Simulation summary

## AlMe2Cl adsorbed on bare rutile GeO2(110), coverage 0.93 per nm², intact
ωB97M-V//r2SCAN+rVV10 results
remark: not checked against measurements; depends on the slab's thickness; counts from the monomer, though the vapour can be largely dimers; at best metastable, as a reacted form is lower in r2SCAN+rVV10
E_ads (negative for stable adsorption): -2.43 eV

## EtOH adsorbed on 4H-SiC(0001), with one H on each top Si atom, coverage 1.02 per nm², intact
HSE06-D3//r2SCAN+rVV10 results
remark: not checked against measurements
E_ads (negative for stable adsorption): -0.27 eV